DFT results

At the r²SCAN level, the bismuth niobium oxide Bi₃NbO₇ (C222₁) shows a CBM effective mass of 0.66 m₀. At the HSE06+D3(BJ) level, C₄HN₅ (P2₁/c) shows a CBM effective mass of 2.29 m₀. According to GGA-PBEsol, intermetallic Au₂CuIn (I4̄m2) has a calculated band gap Eg of 0.0 eV. At the GGA-PBEsol level, the indium aluminum nitride In₂AlN₃ (P3m1) (uniaxial ε_[0001] = +1.5%, ε⊥ = 0) (remark: doubtful: the gap is so narrow that the bands may be inverted) shows a CBM effective mass of 0.06 m₀.